Calculated properties

Formula & Case & Method & Remark & Binding energy Eb of the copper 2p3/2 level with respect to the Fermi energy after calibration to one experimental line [eV] & Binding energy offset of the copper 2p3/2 photoemission peak from the substrate's own peak [eV] \\
\hline
bare Cu(111) & surface Cu atom (bonded to 9 Cu, and to Cl of the adsorbate; 0.1 Å above the adsorbate-free surface's top heavy atom; one of 4 alike) beside reacted MoOCl4 (split into Cl3MoO (on Cu) and Cl (on Cu)), coverage 1.14 per nm² & RPBE ΔSCF on r²SCAN+rVV10 geometries & its lab check passed, but had no case like this; other products may be lower & 932.53 & -0.28 \\